Crystal	Symmetry	Case	Functional	Remark	Result
Ga2IClBr4	P1	-	rVV10	-	bulk modulus 19 GPa
tetragonal CuMn2InTe4	I-42m, no. 121	-	DFT-HSE06	-	calculated band gap 1.87 eV
trigonal AlAsSiSe	P3m1, no. 156	+2% [11-20] uniaxial strain	TASK	-	calculated band gap 1.68 eV
rock-salt PbSe	Fm-3m, no. 225	applied [001]–[110] shear of +5.4%	PET-OMat-S (machine-learned potential)	-	energy relative to the unstrained cell 3.572 meV/atom; shear stress 0.725 GPa
monoclinic RbKTl2Cu4Te4	C2/m, no. 12	-	DFT-PBEsol	without LO-TO splitting	highest zone-center phonon 194 cm-1
tetragonal DyVO4	I41/amd, no. 141	-	HISS	-	magnetic moment 0.83 μB/atom
rhombohedral Mg2PI	R3m, no. 160	-	DFT-r2SCAN	-	hole mass (harmonic mean over directions) 0.483 m_e
Tl2SbBi	I-42d	-	PET-OMAD-S (machine-learned potential)	-	bulk modulus 34 GPa
rhombohedral In4Ga3As7	R3m, no. 160	-	DFT-r2SCAN	-	volume 26.0 Å³/atom
rhombohedral W2NiAl3	R-3m, no. 166	-4.5% [0001] uniaxial strain, lateral dimensions fixed	DFT-HSE06	without LO-TO splitting	highest zone-center phonon 612 cm-1
InAl3S4	P63mc	-	rVV10	without LO-TO splitting	highest zone-center phonon 467 cm-1
BaMg3C4N8	R-3m	-	DFT-PBEsol	-	calculated band gap 3.03 eV
monoclinic LaY3Te4F4	P2/m, no. 10	-	DFT (LDA)	doubtful: it includes the strain energy of another functional's geometry	energy of mixing from LaTeF and YTeF in the R-3m structure 46.11 meV/atom
tetragonal TiZrAg	I4mm, no. 107	-	optPBE-vdW	-	density of states within about 0.2 eV of the Fermi level 0.801 states/eV per atom; mean Fermi velocity 3.056 10⁵ m/s
tetragonal Mo3Al2	P4/mbm, no. 127	-	DFT-PBEsol	-	lowest optical phonon at the zone centre (negative if imaginary) 64.43 cm⁻¹
orthorhombic HfZrO4	Cmmm, no. 65	under 6 GPa pressure	DFT (LDA)	-	calculated band gap 3.77 eV